DFT results

| Formula | Symmetry | System | Method | Remark | Result |
|---|---|---|---|---|---|
| Ni3C | R-3c | - | r2SCAN | - | lowest optical phonon at the zone centre (negative if imaginary) 135.2 cm⁻¹ |
| Y4AuZn | #123 | - | r2SCAN | - | lowest optical phonon at the zone centre (negative if imaginary) 48.41 cm⁻¹ |
| CsBrF2 | Pnnm | +0.5% biaxial strain in the (010) plane | r2SCAN | - | lowest optical phonon at the zone centre (negative if imaginary) 25.62 cm⁻¹; mean electronic relative permittivity 2.266; long-wavelength refractive index (mean over directions) 1.505 |
| Ba2LuVO6 | Fm-3m | - | r2SCAN | doubtful: two programs disagree under PBEsol | lowest optical phonon at the zone centre (negative if imaginary) 113.0 cm⁻¹ |